Simulation summary

Within HSE06+D3(BJ), PdTe2Br6 (P-1, No. 2) (at a pressure of 6 GPa) is found to have a computed bandgap energy of 1.01 eV.
KScBi2O6 (R3) (R3 order with 100% unlike pairs) was studied in sX-LDA, where its computed bandgap energy equals 1.32 eV.